First-principles data

Task: estimate the LAK result for a (1 0 0)-oriented surface of Ir1 S1 Sb1 (Pmn2_1, No. 31) (5.8 Å film).
Answer: WF 4.7 eV

Q: What does MS2 give for WMoIrCo5 (Amm2)?
A: The total magnetic moment per atom is 0.5 μ_B/atom.

Task: estimate the PET-OMAD-S (machine-learned potential) result for ordered Hf0.5Zr0.5 (R-3m, No. 166).
Answer: incompressibility 95 GPa

Q: What does DFT (LDA) give for the (100) surface of SnSiO4 (Pmn21) (4.4 Å film)?
A: The electron affinity (EA) is 7.2 eV.

Task: estimate the DFT (PBEsol) result for cadmium on the indium site (site 3 of 3) in Hg1 In1 Pt1 (P3m1, No. 156) (1 in 12).
Answer: density of states within about 0.4 eV of the Fermi energy 0.385 states/eV per atom

Task: estimate the DFT (PBE) result for a (1 1 1)-oriented surface of Au1 Co3 (Pm-3m, No. 221) (4.2 Å film).
Answer: WF 4.8 eV

Q: What does DFT (PBE) give for the neutral gallium vacancy in B1 Bi2 Ga1 (P3m1, No. 156) (36-atom cell)?
A: The density of states within about 0.4 eV of the Fermi energy is 0.222 states/eV per atom.

Q: What does MACE-MPA-0+D3(BJ) (machine-learned potential) give for a 2D sheet of ordered Cd0.75Zn0.25Cl2 (C2/m, No. 12) (1 layer)?
A: The cleavage energy is 0.2 J/m².

Q: What does SevenNet-0 (machine-learned potential) give for Al1 As1 Ga2 P2 (Cm, No. 8)?
A: The volume is 22 A^3/atom.

Q: What does PET-OMAD-S (machine-learned potential) give for the (10-10) surface of Zr2VN3 (P-3m1) (10.9 Å film)?
A: The surface energy γ is 2.5 J/m².

Q: What does r2SCAN+D3(BJ) give for a sheet of CdGeBr6 (R3) (3 layers)?
A: The average distance from each atom to its closest neighbor is 2.532 Å, the vertical distance between the top and bottom atoms is 15.25 Å and the mean interlayer spacing ⟨d⟩ is 6.145 Å.

Task: estimate the PET-OMat-S (machine-learned potential) result for a (1 0 0)-oriented surface of Ag1 Al1 Li2 N2 (Pmn2_1, No. 31) (9.7 Å film) (remark: doubtful: the cells may differ in a second way, such as a distortion that only some of them made, so their differences needn't come from the stated change).
Answer: surface energy γ 0.2 J/m²